{"compound": "MgCd3S2Se2(11-20) slab", "space_group": "R3m", "system": "film 10.5 angstroms in thickness", "method": "DFT (PBEsol)", "electron affinity [eV]": 4.23}
{"compound": "PbSnSe2", "space_group": "P4/nmm", "system": "(001) surface, 12.1 Å film", "method": "r2SCAN meta-GGA", "electron affinity [eV]": 3.17}
{"compound": "CsRb4Br5", "space_group": "I4/mmm", "system": "(110) surface, 13.9 Å film", "method": "vdW-DF-C09", "electron affinity [eV]": 1.20}
{"compound": "Cd2ZnSe3", "space_group": "P3m1", "system": "(11-20) surface, 6.3 Å film", "method": "HISS", "electron affinity [eV]": 3.68}